* amorphous Ga-Zn-O with Ga:Zn = 5:1, Zn atom (neighbours O at 1.94, 2.01, 2.06, 2.10 and 2.22 Å; nearest metal Zn at 2.79 Å; 2.58 Å from the defect) at interstitial H (charge +1; as a hydroxyl; nearest metals Ga at 2.5 Å, Zn at 2.6 Å, Ga at 2.8 Å, Ga at 3.4 Å and Zn at 3.5 Å): r2SCAN (remark: not checked against measurements; a learned potential made the glass; includes a lasting rearrangement of the glass; without the cell's charged background, about 0.2 eV higher per unit of positive charge; with the core hole its sign may differ) Zn 1s binding energy shift in the initial-state approximation, relative to the Zn mean in the pristine film -0.32 eV, initial-state Zn 1s core-level binding energy shift relative to the same atom in the defect-free structure -0.43 eV